According to scalar-relativistic r2SCAN, a pair of neutral Br and I atoms in vacuum (best candidate found for the electronic ground state) has an energy of the HOMO with the atoms 0.3 Å apart of -4.14 eV, an energy of the HOMO with the atoms 0.35 Å apart of -2.63 eV, an energy of the HOMO with the atoms 0.4 Å apart of -2.98 eV, an energy of the HOMO with the atoms 0.45 Å apart of -2.72 eV, an energy of the HOMO with the atoms 0.5 Å apart of -3.25 eV and an energy of the HOMO with the atoms 0.6 Å apart of -4.27 eV.
At the scalar-relativistic r2SCAN level, a pair of neutral Sc and Ta atoms in vacuum (best candidate found for the electronic ground state) shows an energy of the HOMO with the atoms 1.3 Å apart of -3.65 eV, an energy of the HOMO with the atoms 1.4 Å apart of -3.47 eV, an energy of the HOMO with the atoms 1.5 Å apart of -3.10 eV, an energy of the HOMO with the atoms 1.6 Å apart of -2.86 eV, an energy of the HOMO with the atoms 1.8 Å apart of -3.26 eV and an energy of the HOMO with the atoms 2 Å apart of -3.29 eV.
According to scalar-relativistic r2SCAN, a pair of neutral Be and Ge atoms in vacuum (best candidate found for the electronic ground state) has an energy of the HOMO with the atoms 0.35 Å apart of -8.04 eV, an energy of the HOMO with the atoms 0.4 Å apart of -7.87 eV, an energy of the HOMO with the atoms 0.45 Å apart of -7.60 eV, an energy of the HOMO with the atoms 0.5 Å apart of -7.29 eV, an energy of the HOMO with the atoms 0.6 Å apart of -6.86 eV and an energy of the HOMO with the atoms 0.7 Å apart of -6.63 eV.
According to scalar-relativistic r2SCAN, a pair of neutral Ru and Ag atoms in vacuum (best candidate found for the electronic ground state) has an energy of the HOMO with the atoms 0.35 Å apart of -5.56 eV, an energy of the HOMO with the atoms 0.4 Å apart of -4.93 eV, an energy of the HOMO with the atoms 0.45 Å apart of -4.82 eV, an energy of the HOMO with the atoms 0.5 Å apart of -4.74 eV, an energy of the HOMO with the atoms 0.6 Å apart of -4.60 eV and an energy of the HOMO with the atoms 0.7 Å apart of -4.46 eV.
According to scalar-relativistic r2SCAN, an isolated pair of neutral S and Ir atoms (lowest electronic state found) has an energy of the HOMO with the atoms 0.3 Å apart of -5.61 eV, an energy of the HOMO with the atoms 0.35 Å apart of -5.46 eV, an energy of the HOMO with the atoms 0.4 Å apart of -5.34 eV, an energy of the HOMO with the atoms 0.45 Å apart of -5.47 eV, an energy of the HOMO with the atoms 0.5 Å apart of -5.79 eV and an energy of the HOMO with the atoms 0.6 Å apart of -6.17 eV.
According to scalar-relativistic r2SCAN, a pair of neutral N and W atoms in vacuum (best candidate found for the electronic ground state) has an energy of the HOMO with the atoms 0.2 Å apart of -3.13 eV, an energy of the HOMO with the atoms 0.25 Å apart of -3.12 eV, an energy of the HOMO with the atoms 0.3 Å apart of -3.14 eV, an energy of the HOMO with the atoms 0.35 Å apart of -3.33 eV, an energy of the HOMO with the atoms 0.4 Å apart of -3.62 eV and an energy of the HOMO with the atoms 0.45 Å apart of -3.78 eV.
According to scalar-relativistic r2SCAN, an isolated pair of neutral Co and Ir atoms (lowest electronic state found) has an energy of the HOMO with the atoms 0.8 Å apart of -4.73 eV, an energy of the HOMO with the atoms 0.9 Å apart of -4.63 eV, an energy of the HOMO with the atoms 1 Å apart of -4.48 eV, an energy of the HOMO with the atoms 1.1 Å apart of -4.26 eV, an energy of the HOMO with the atoms 1.2 Å apart of -4.33 eV and an energy of the HOMO with the atoms 1.3 Å apart of -4.26 eV.
According to scalar-relativistic r2SCAN, a pair of neutral Se and Rb atoms in vacuum (best candidate found for the electronic ground state) has an energy of the HOMO with the atoms 0.7 Å apart of -3.65 eV, an energy of the HOMO with the atoms 0.8 Å apart of -3.03 eV, an energy of the HOMO with the atoms 0.9 Å apart of -2.47 eV, an energy of the HOMO with the atoms 1 Å apart of -1.98 eV, an energy of the HOMO with the atoms 1.1 Å apart of -2.63 eV and an energy of the HOMO with the atoms 1.2 Å apart of -2.61 eV.
According to scalar-relativistic r2SCAN, a pair of neutral Se and Ta atoms in vacuum (best candidate found for the electronic ground state) has an energy of the HOMO with the atoms 0.35 Å apart of -2.43 eV, an energy of the HOMO with the atoms 0.4 Å apart of -2.18 eV, an energy of the HOMO with the atoms 0.45 Å apart of -2.00 eV, an energy of the HOMO with the atoms 0.5 Å apart of -2.36 eV, an energy of the HOMO with the atoms 0.6 Å apart of -3.82 eV and an energy of the HOMO with the atoms 0.7 Å apart of -3.77 eV.
At the scalar-relativistic r2SCAN level, a pair of neutral He and Y atoms in vacuum (best candidate found for the electronic ground state) shows an energy of the HOMO with the atoms 0.3 Å apart of -4.17 eV, an energy of the HOMO with the atoms 0.35 Å apart of -3.98 eV, an energy of the HOMO with the atoms 0.4 Å apart of -3.84 eV, an energy of the HOMO with the atoms 0.45 Å apart of -3.64 eV, an energy of the HOMO with the atoms 0.5 Å apart of -3.50 eV and an energy of the HOMO with the atoms 0.6 Å apart of -3.31 eV.
According to scalar-relativistic r2SCAN, a pair of neutral B and Ti atoms in vacuum (best candidate found for the electronic ground state) has an energy of the HOMO with the atoms 0.1 Å apart of -3.58 eV, an energy of the HOMO with the atoms 0.125 Å apart of -2.80 eV, an energy of the HOMO with the atoms 0.15 Å apart of -2.39 eV, an energy of the HOMO with the atoms 0.2 Å apart of -2.19 eV, an energy of the HOMO with the atoms 0.25 Å apart of -4.48 eV and an energy of the HOMO with the atoms 0.3 Å apart of -4.45 eV.
At the scalar-relativistic r2SCAN level, an isolated pair of neutral Cr and In atoms (lowest electronic state found) shows an energy of the HOMO with the atoms 2 Å apart of -3.51 eV, an energy of the HOMO with the atoms 2.2 Å apart of -3.32 eV, an energy of the HOMO with the atoms 2.4 Å apart of -3.53 eV and an energy of the HOMO with the atoms 2.6 Å apart of -3.55 eV.